DFT results

* 2H-Te2W, -1.5% uniaxial strain along [11-20]: r²SCAN+rVV10 a 3.539 Å, lattice parameter c 14.29 Å, calculated density 9.493 g/cm^3, mean distance to the closest neighbouring atom 2.719 Å, shortest bond length from Te to its first coordination sphere 2.719 Å, distance from Te to its farthest first-shell neighbor 2.730 Å; vs expt.: unstrained Te2W (orthorhombic, Pmn21): density = 9.51 g/cm³
* AuCo2Sn4 (R-3m, No. 166), at 5 GPa: r2SCAN a 4.101 Å, lattice parameter c 26.79 Å, calculated density 10.08 g/cm^3, mean distance to the closest neighbouring atom 2.584 Å, shortest bond length from Sn to its first coordination sphere 2.553 Å, distance from Sn to its farthest first-shell neighbor 3.141 Å
* Ti5Cr (Cmmm): r2SCAN a 4.528 Å, b lattice parameter 13.94 Å, lattice parameter c 3.082 Å, calculated density 4.975 g/cm^3, mean distance to the closest neighbouring atom 2.619 Å
* Ga3Al2N4Sb (Cm), +1% biaxial strain in the (001) plane: PBEsol a 11.23 Å, b lattice parameter 3.260 Å, lattice parameter c 8.440 Å, calculated density 5.468 g/cm^3, mean distance to the closest neighbouring atom 2.016 Å, shortest bond length from N to its first coordination sphere 1.936 Å
* O6ScTaZr (P42nm, No. 102), at 10 GPa: r2SCAN a 4.726 Å, lattice parameter c 9.451 Å, calculated density 6.501 g/cm^3, mean distance to the closest neighbouring atom 1.994 Å, shortest bond length from Zr to its first coordination sphere 2.057 Å, distance from Zr to its farthest first-shell neighbor 2.092 Å
* AgH6Sb (I4/mmm, No. 139): r2SCAN a 5.254 Å, lattice parameter c 7.443 Å, calculated density 3.809 g/cm^3, mean distance to the closest neighbouring atom 1.844 Å
* Ba3Au2Zn2P4 (P-3m1), -2% biaxial strain in the (0001) plane: r2SCAN a 4.233 Å, lattice parameter c 16.82 Å, calculated density 6.747 g/cm^3, mean distance to the closest neighbouring atom 2.685 Å, shortest bond length from Ba to its first coordination sphere 3.223 Å, distance from Ba to its farthest first-shell neighbor 3.679 Å
* NbWTi4Si2C8 (Pm): r2SCAN a 5.790 Å, b lattice parameter 3.256 Å, lattice parameter c 10.59 Å, calculated density 5.162 g/cm^3, mean distance to the closest neighbouring atom 1.961 Å, ∠(a, c) of the conventional cell 91.31 degrees
* CoMoNi2Si5 (Imm2, No. 44), -1% biaxial strain in the (100) plane: r2SCAN a 3.820 Å, b lattice parameter 3.751 Å, lattice parameter c 16.51 Å, calculated density 5.794 g/cm^3, mean distance to the closest neighbouring atom 2.305 Å, shortest bond length from Co to its first coordination sphere 2.297 Å
* Al3CuRh (I4mm, No. 107): r2SCAN a 3.146 Å, lattice parameter c 13.84 Å, calculated density 5.998 g/cm^3, mean distance to the closest neighbouring atom 2.570 Å
* Bi10La6NbTi (P-31m, No. 162), -1% biaxial strain in the (0001) plane: r2SCAN a 9.737 Å, lattice parameter c 6.533 Å, calculated density 9.485 g/cm^3, mean distance to the closest neighbouring atom 3.131 Å, shortest bond length from Bi to its first coordination sphere 2.948 Å, distance from Bi to its farthest first-shell neighbor 3.549 Å
* AuNiPdZn3 (I4/mmm, No. 139), +1.5% biaxial strain in the (110) plane: r2SCAN a 3.963 Å, lattice parameter c 21.24 Å, calculated density 11.12 g/cm^3, mean distance to the closest neighbouring atom 2.608 Å, shortest bond length from Zn to its first coordination sphere 2.502 Å, distance from Zn to its farthest first-shell neighbor 3.055 Å